First-principles data

Formula & Symmetry & Functional & Remark & Density of states within about 0.4 eV of the Fermi level [states/eV per atom] \\
\hline
Hf2S2SeTe & P3m1 & PBEsol & doubtful: the average over energy may be far from the value at the Fermi level itself, and can even change the other way & 0.234 \\